DFT results

C14H11N3O5 (P-1, No. 2) by r2SCAN+rVV10 => formation energy per atom -0.1 eV per atom
K4CeAc3S8 (R-3m) by r2SCAN+rVV10 => formation energy per atom -2.2 eV per atom
C18H14F2N2Si (P-1, No. 2) by r2SCAN+rVV10 => formation energy per atom -0.2 eV per atom
K3CuCd2F9 (C2/m, No. 12) by r2SCAN+U => formation energy per atom -2.6 eV per atom
strontium tantalum oxynitride (SrTaO2N) (Pmc21, No. 26) by r2SCAN => formation energy per atom -2.7 eV per atom
VRhPt2 (Amm2) by r2SCAN => formation energy per atom -0.5 eV per atom
LaCuO3 (Pbcm, No. 57) by r2SCAN => formation energy per atom -2.2 eV per atom
Sr3Ir2In2 (Pbcm, No. 57) by r2SCAN => formation energy per atom -0.4 eV per atom
W2Zn9Ga3 (P-3m1, No. 164) by r2SCAN => formation energy per atom 0.0 eV per atom
Mg4Pt2Ag3 (C2/m, No. 12) by r2SCAN => formation energy per atom -0.5 eV per atom
HfCrIn5 (P4/mmm, No. 123) by r2SCAN => formation energy per atom 0.0 eV per atom
Ca2SiO4 (C2/c) by r2SCAN => formation energy per atom -3.3 eV per atom; vs experimental value: Ca2SiO4 (phase not stated): formation enthalpy -2328.4 kJ/mol (298 K)
Y6CrTe2 (P-62m, No. 189) by r2SCAN+rVV10 => formation energy per atom -0.7 eV per atom
Zr6VGa2 (P-62m, No. 189) by r2SCAN => formation energy per atom -0.3 eV per atom
Rb2TcOCl5 (I4mm, No. 107) by r2SCAN+rVV10 => formation energy per atom -1.7 eV per atom
ordered Ba0.5Sr0.5Ge (Pmc21, No. 26) by r2SCAN => formation energy per atom -0.7 eV per atom
RaZn2As2 (I4/mmm, No. 139) by r2SCAN => formation energy per atom -0.8 eV per atom
Ag2GaTeSe4 (P1, No. 1) by r2SCAN+rVV10 => formation energy per atom -0.2 eV per atom
CaHf2Pt2 (I4/mmm) by r2SCAN => formation energy per atom -0.9 eV per atom
TlYHgF6 (P312, No. 149) by r2SCAN => formation energy per atom -2.8 eV per atom
YSc2NiCu2Al3 (Amm2, No. 38) by r2SCAN => formation energy per atom -0.5 eV per atom
Ba2ZrSe4 (P21/m, No. 11) by r2SCAN+rVV10 => formation energy per atom -2.0 eV per atom
ZnMnHfS4 (Imma, No. 74) by r2SCAN => formation energy per atom -1.3 eV per atom
SrNi2Sb2 (P4/nmm, No. 129) by r2SCAN => formation energy per atom -0.6 eV per atom